an O vacancy near the interface of SiO2 on the polar faces of Al0.25Ga0.75N, 1.4 Å into the amorphous SiO2 from interface 1, the metal face, (0001), of Al0.25Ga0.75N against SiO2, at a site bonded to 1 Ga + 2 Si / TASK (remark: one site in one model; includes a wider rearrangement of the stack; not converged with the cell's size; the same calculation in HSE06 missed its lab check) / ε(+2/0) − E_VBM, Al0.25Ga0.75N 2.41 eV / ε(0/-2) − E_VBM, Al0.25Ga0.75N 2.88 eV